First-principles data

Compound & Symmetry & Theory & G-modulus [GPa] & Elastic modulus (E) [GPa] \\
\hline
Rb4MgF6 & R-3c, no. 167 & r2SCAN+rVV10 & 19 & 48 \\
Mg7Pd2Ga2 & C2/m, no. 12 & DFT-r2SCAN & 21 & 56 \\
ZrTi2VC4 & Cmmm & DFT-r2SCAN & 194 & 468 \\
Be3N2 & Ia-3, no. 206 & r2SCAN+rVV10 & 202 & 467 \\
Na3BiO4 & P2/c, no. 13 & DFT-r2SCAN & 46 & 113 \\
La3HfBi5 & P63/mcm & r2SCAN+rVV10 & 33 & 84 \\
CaTi2SnO6 & Pmc21 & DFT-r2SCAN & 45 & 119 \\
Ni7VO16 & P-3m1, no. 164 & r2SCAN+U+rVV10 & 48 & 121 \\
ZrW7Si16O48 & C2, no. 5 & r2SCAN+U & 39 & 104 \\
Fe2Co3Al & P-3m1, no. 164 & DFT-r2SCAN & 123 & 308 \\
SrAl2O4 & Cmcm & DFT-r2SCAN & 93 & 239 \\
TmCuAl & P-62m, no. 189 & DFT-r2SCAN & 47 & 122 \\
Sc6Sn2O & P-3m1, no. 164 & r2SCAN+rVV10 & 51 & 129 \\
BaHf4N6 & C2/m, no. 12 & DFT-r2SCAN & 79 & 202 \\
CdGaON & Pca2_1, no. 29 & DFT-r2SCAN & 53 & 143 \\
delafossite PdRhO2 & - & DFT-r2SCAN & 59 & 162 \\
Fe2Co2NiAl & P-3m1, no. 164 & DFT-r2SCAN & 100 & 254 \\
Sr16Mn7SnMo8O48 & P-1, no. 2 & r2SCAN+U & 63 & 164 \\
ordered Cs0.5Li3.5P2O7 & P-1, no. 2 & DFT-r2SCAN & 34 & 85 \\
Ce2ZrO6 & P-3m1, no. 164 & DFT-r2SCAN & 88 & 231 \\
Pd5In2Al & Pbam, no. 55 & DFT-r2SCAN & 44 & 120 \\
V5Sb4 & I4/m, no. 87 & DFT-r2SCAN & 39 & 98 \\
Ba2CuHgO4 & P4/mmm, no. 123 & DFT-r2SCAN & 26 & 69 \\
Ti8N5 & P-4m2 & DFT-PBEsol & 114 & 291 \\
Sc6S5 & C2/m, no. 12 & r2SCAN+rVV10 & 54 & 136 \\
ordered Mg0.25Cd0.75Te & Amm2, no. 38 & r2SCAN+rVV10 & 13 & 36 \\
La2PbTe & P4/mmm, no. 123 & r2SCAN+rVV10 & 28 & 71 \\
PaZrCo & Fddd, no. 70 & DFT-r2SCAN & 36 & 98 \\
BaPb3Te4 & R-3m, no. 166 & r2SCAN+rVV10 & 24 & 59 \\
LaPtO3 & P2_1/c, no. 14 & DFT-r2SCAN & 47 & 128 \\
AgCuI2 & I-42d, no. 122 & DFT-r2SCAN & 9 & 25 \\
NaHf3Te6 & C2/m, no. 12 & r2SCAN+rVV10 & 18 & 43 \\